Simulation summary

Compound & Theory & Remark & Acid dissociation constant (pKa) at 25 °C & Standard Gibbs free energy change for the reaction at 25 °C [kJ mol⁻¹] \\
\hline
the aqueous equilibrium [InF(H2O)5]²⁺ ⇌ [InF(OH)(H2O)4]⁺ + H⁺ & ωB97M-V/SMD//B3LYP-D4 with no outer waters and a literature proton hydration energy & this method missed its lab check; the method's mean absolute error on like measurements is 4.1 log units & 0.5 & 3.1 \\